Simulation summary

r2SCAN run on osmium (space group P6₃/mmc), Cd solute atom at an Os lattice site near the I2 SF on (0001) finished: Bader charge of Cd (on the site nearest the fault plane) = 0.39 e, distance from Cd to its nearest atom (on the site nearest the fault plane) = 2.788 Å, Bader charge of Cd (far from the fault) = 0.39 e, distance from Cd to its nearest atom (far from the fault) = 2.748 Å, relaxation volume (far from the fault) = 4.1 Å³
r2SCAN+rVV10 run on single-atom Cd on a suspended graphene sheet with a 4O-substituted divacancy rim, at the site where it adsorbs finished: Bader charge of Cd = 0.05 e, Hirshfeld moment of Cd = 0.00 μB, net spin moment = 0 μB, shortest Cd-O distance = 3.43 Å
r2SCAN run on an extra Cd atom in amorphous Al2O3, charge +2, mean over cells (remark: a learned potential made the glass) finished: Bader charge of Cd (at the start of migration) = 1.31 e, net spin moment (at the start of migration) = 0 μB, distance from Cd to its nearest atom (at the start of migration) = 2.18 Å, strain energy of the glass (at the start of migration) = 2.27 eV